Calculated properties

Calculations on indium antimonate (Cmmm) with PBEsol yield an average electron effective mass of 0.18 m₀.
With PBEsol, we obtain for neutral Au_{Si} in LaAuSi (P63mc) (24-atom supercell) an electronic DOS in a window of about ±0.4 eV centered on the Fermi energy of 0.590 states/eV per atom.
With HSE06, we obtain for the (101) surface of LaAgF4 (P4/mmm) (13.2 Å film) a mean nearest-neighbor separation of 2.410 angstrom, a film thickness (nucleus to nucleus) of 11.86 angstrom and a minimum interatomic distance of 2.290 angstrom.
Calculations on the (10-10) Mg3Y2Cu surface (P63/mmc) (thickness t = 5.1 Å) with SevenNet-0 (machine-learned potential) yield a surface energy σ of 0.72 J m⁻².
Calculations on N_{O} (next to 1 Ti) in potassium dititanate (C2/m) (1-in-20 replacement) with HSE06 yield a computed HOMO-LUMO energy gap ΔEHL of 2.305 eV, a total spin magnetic moment of the cell of 1 μB and a maximum site-projected spin moment of 0.640 μB.
Calculations on Mn_{S} (site 1 of 3) in zirconium trisulfide (P21/m) (1-in-24 replacement) with r²SCAN+rVV10 yield a unit-cell edge length a of 4.992 angstrom, a b of 3.624 angstrom, a lattice constant c of 9.093 angstrom, a mean separation between the doped site and its nearest neighbour (NN) of 2.386 angstrom and a volume change per atom of -1.978 %.
With r2SCAN, we obtain for Bi substituting for Ta in TaWN2 (Cmc21) (1 in 8) a unit-cell edge length a of 5.829 angstrom, a b of 5.857 angstrom, a lattice constant c of 5.065 angstrom, an average bond length at the dopant site (6 nearest neighbors) of 2.410 angstrom and a volume change per atom of 3.241 %.
With rMGGAC, we obtain for Bi substituting for Ag in chalcopyrite AgAlSe2 (I-42d) (1 in 8) a computed HOMO-LUMO energy gap ΔEHL of 1.079 eV.
With r2SCAN, we obtain for Zr2Ta2AlC3 (P3m1) a unit-cell edge length a of 3.218 angstrom and a lattice constant c of 24.79 angstrom.
Calculations on F_{S} (next to 1 Mo and 2 W) in ordered W0.5Mo0.5SSe (Pmm2) (1-in-8 replacement) with HSE06 (remark: doubtful: it includes the strain energy of another functional's geometry) yield a substitution energy of -0.24 eV.
Calculations on Ta substituting for Nb in cubic perovskite BaNbO3 (Pm-3m) (1 in 8) with HSE12s (remark: doubtful: the k-mesh, or the interpolation on it, may be too coarse) yield an electronic DOS in a window of about ±0.4 eV centered on the Fermi energy of 0.246 states/eV per atom.
With PBEsol+DMFT, we obtain for ordered TiBr2I0.5Cl0.5 (Pm) a long-time d-shell moment in the paramagnet (maximum over sites) of 0.570 μB, a max. instantaneous d moment of 1.468 μB and a ratio of the quasiparticle effective mass to the band mass of 1.639.
Calculations on Ag substituting for Rh in MgRh2NiC (P4/mmm) (1 in 12) with PBEsol yield a substitution energy of 1.81 eV.
Calculations on the (010) surface of HfVO4 (P2/c) (5.1 Å film) with HSE06 yield an electron affinity χ of 4.34 eV.
Calculations on Co3Ag3Cu (R3m) with LDA yield a total magnetic moment per atom of 0.69 μ_B/atom.
With r2SCAN, we obtain for neutral V_{B} in Zr2BTe (P63/mmc) (32-atom supercell) an electronic DOS in a window of about ±0.4 eV centered on the Fermi energy of 0.408 states/eV per atom.